First-principles data

At the r²SCAN+SOC level, Mo3Ru (space group Pm-3n) shows a density of states within about 0.4 eV of the Fermi level of 1.033 states/eV per atom.

According to WC, Ga replacing In (next to 4 In and 8 Ti) in Ti5In3 (space group Cmmm) (1 in 12) has a density of states within about 0.4 eV of the Fermi level of 1.231 states/eV per atom.

At the GGA-PBEsol level, a neutral Si vacancy (5-fold site) in CeOsSi3 (space group I4mm) (25-atom cell) shows a density of states within about 0.4 eV of the Fermi level of 1.711 states/eV per atom.

At the DFT-LDA level, Au replacing Pt in BaCaPtAl (space group R3m) (25% Au) shows a density of states within about 0.4 eV of the Fermi level of 0.923 states/eV per atom.

According to GGA-PBEsol, a neutral Fe antisite on the Hf site in Hf4FeIr3 (space group I4/mmm) (32-atom cell) has a density of states within about 0.4 eV of the Fermi level of 0.730 states/eV per atom, a spin polarisation near the Fermi level of -1.58 %, a net spin moment of the cell of 8.702 μB and a largest spin moment on one atom of 3.044 μB.

According to HSEsol, Cu replacing Nb in rock-salt niobium(IV) carbide (space group Fm-3m) (1 in 16) has a density of states within about 0.4 eV of the Fermi level of 0.316 states/eV per atom.

According to HISS, a neutral Pt vacancy (10-fold site) in Pt5SnSb (space group P4/mmm) (28-atom cell) has a density of states within about 0.4 eV of the Fermi level of 0.289 states/eV per atom.

According to HSE, a neutral Te antisite on the Pd site in TiPdTe4 (space group P-3m1) (24-atom cell) has a density of states within about 0.4 eV of the Fermi level of 0.364 states/eV per atom.

According to r²SCAN, Co substituting for In (site 1 of 2) in InSb (space group Cmcm) (16.7% Co) (remark: doubtful: the cells may differ in a second way, such as a distortion that only some of them made, so their differences needn't come from the stated change) has a density of states within about 0.4 eV of the Fermi level of 0.472 states/eV per atom.

According to GAM, SnNi2S3 (space group P-3m1) (remark: doubtful: it relaxed to a cell whose proportions differ from the given one's by over 8%) has a density of states within about 0.4 eV of the Fermi level of 0.479 states/eV per atom, a spin polarisation near the Fermi level of -7.86 % and a largest spin moment on one atom of 1.094 μB.

According to HSE, a neutral Mo antisite on the Sn site (site 1 of 2) in NbMoSn2S8 (space group Pmm2) (24-atom cell) has a density of states within about 0.4 eV of the Fermi level of 0.282 states/eV per atom.

At the HSE level, O replacing N in BaCo2N2 (space group I4/mcm) (1 in 12) shows a density of states within about 0.4 eV of the Fermi level of 0.204 states/eV per atom.

According to GGA-PBEsol, a neutral In vacancy (site 1 of 2) in Y12In3Al (space group P4/mmm) (32-atom cell) has a density of states within about 0.4 eV of the Fermi level of 1.319 states/eV per atom.

At the GGA-PBEsol level, Al substituting for Ti in Ti3Se4 (space group P63/m) (1 in 12) shows a density of states within about 0.4 eV of the Fermi level of 0.593 states/eV per atom.

At the GGA-PBEsol level, the neutral Au self-interstitial in AuAg12In2Sn (space group P4mm) (32-atom cell) shows a density of states within about 0.4 eV of the Fermi level of 0.274 states/eV per atom.

According to HSE, Nb7C3N4 (space group P-6m2) has a density of states within about 0.4 eV of the Fermi level of 0.351 states/eV per atom, a shear modulus (Hill average) of 199.2 GPa, a Young's modulus (Hill average) of 495.9 GPa, an elastic constant C11 of 588.9 GPa, an elastic constant C12 of 206.6 GPa and an elastic constant C13 of 118.3 GPa.

At the r²SCAN level, Ag replacing Pd (next to 2 Co, 5 Ni and 5 Pd) in Co2Pd3Ni3 (space group Cm) (1 in 9) shows a density of states within about 0.4 eV of the Fermi level of 0.982 states/eV per atom, a spin polarisation near the Fermi level of -70.80 %, a net spin moment of the cell of 20.94 μB and a largest spin moment on one atom of 2.140 μB.

At the HSE06+D3(BJ) level, TaMo2S3Se3 (space group Cm) shows a density of states within about 0.4 eV of the Fermi level of 0.238 states/eV per atom.

At the SCAN+rVV10 level, a neutral Zn vacancy (site 2 of 3) in MgLa2Cu3Zn4 (space group P-4m2) (40-atom cell) shows a density of states within about 0.4 eV of the Fermi level of 0.666 states/eV per atom.

At the DFT-LDA level, a neutral Fe-on-Si antisite in Fe3Si (space group P4/mmm) (32-atom cell) shows a density of states within about 0.4 eV of the Fermi level of 0.899 states/eV per atom, a spin polarisation near the Fermi level of 16.67 %, a net spin moment of the cell of 33.66 μB and a largest spin moment on one atom of 2.449 μB.

At the GGA-PBEsol level, RuMn3S6 (space group R-3) (remark: not the ground state) shows a density of states within about 0.4 eV of the Fermi level of 0.552 states/eV per atom, a spin polarisation near the Fermi level of -12.70 % and a largest spin moment on one atom of 2.308 μB.

According to BEEF-vdW, Cd replacing Ti (next to 10 Pd and 4 Ti) in Ti3Pd5 (space group P4/mmm) (1 in 12) has a density of states within about 0.4 eV of the Fermi level of 0.859 states/eV per atom.

At the r²SCAN+SOC level, a neutral La antisite on the Pt site (4-fold site) in La2Pt3InGe4 (space group P-4m2) (30-atom cell) shows a density of states within about 0.4 eV of the Fermi level of 0.373 states/eV per atom.

According to r²SCAN+rVV10, TiNi7 (space group P-6m2) has a density of states within about 0.4 eV of the Fermi level of 1.116 states/eV per atom, a spin polarisation near the Fermi level of -57.74 % and a largest spin moment on one atom of 0.704 μB.

According to HSE12s+SOC, RbHg (space group P-1) has a density of states within about 0.4 eV of the Fermi level of 0.503 states/eV per atom.

At the r²SCAN level, N replacing C (site 1 of 4) in Si7C4Ge3 (space group P1) (1 in 8) shows a density of states within about 0.4 eV of the Fermi level of 0.150 states/eV per atom.

At the SCAN level, Ag3Al4 (space group R3m) (remark: doubtful) shows a density of states within about 0.4 eV of the Fermi level of 0.276 states/eV per atom.

At the r²SCAN+SOC level, Cl replacing N in Ba2CoAgN (space group P4/mmm) (1 in 6) shows a density of states within about 0.4 eV of the Fermi level of 0.492 states/eV per atom.

At the HSE level, B82-Zr2Al (space group P6_3/mmc) shows a density of states within about 0.4 eV of the Fermi level of 0.709 states/eV per atom, a shear modulus (Hill average) of 60.65 GPa, a Young's modulus (Hill average) of 153.5 GPa, an elastic constant C11 of 190.6 GPa, an elastic constant C12 of 98.87 GPa and an elastic constant C13 of 51.08 GPa.

At the r²SCAN+SOC level, Pd2B (space group Pnnm) shows a density of states within about 0.4 eV of the Fermi level of 0.255 states/eV per atom.

At the MGGAC level, a neutral O interstitial in Y5InGa2 (space group I4/mcm) (32-atom cell) shows a density of states within about 0.4 eV of the Fermi level of 0.610 states/eV per atom.

According to DFT-LDA, WInOBr4 (space group P-1) has a density of states within about 0.4 eV of the Fermi level of 0.546 states/eV per atom.